Computed values

When lanthanum yttrium sulfide (LaYS$_3$) (Fddd) is calculated with r²SCAN, the formation energy from the elements is -2.37 eV atom⁻¹.
When dibismuth tritelluride (Bi$_2$Te$_3$) (P$\bar{3}$m1) is calculated with PBE, the D$_{calc}$ is 7.01 g/cm^3, the energy relative to the most stable decomposition products is 2 meV atom⁻¹ and the atomization energy per atom is 2.70 eV atom⁻¹. In experiments on Bi2Te3 (R-3m), the density is 7.5 g/cm³ (solid at its melting point) and the cohesive energy is 2.34 eV per atom (heats of formation).
We ran r2SCAN+rVV10 on Ba$_2$AuBi (Fm$\bar{3}$m) (spin-unpolarized) and found that its D$_{calc}$ is 7.97 g/cm^3 and its atomization energy per atom is 3.73 eV atom⁻¹.
When Sr$_2$AgSb (Fm$\bar{3}$m) is calculated with HSE06, the calculated E$_g$ is 0.28 eV.
We ran r²SCAN on ThWOs$_2$ (R$\bar{3}$m) and found that its G-modulus is 59 GPa and its Young's modulus is 164 GPa.
When Y$_4$Co$_5$ (Amm2) is calculated with PBE, the V/N is 18.9 Å³ per atom.
We ran r²SCAN on lithium niobite (LiNbO$_2$) (spin-unpolarized) and found that its G-modulus is 111 GPa and its Young's modulus is 273 GPa.
When Tl$_4$HgSeS$_2$ (C2/m) is calculated with r2SCAN+rVV10, the G-modulus is 9 GPa and the Young's modulus is 24 GPa.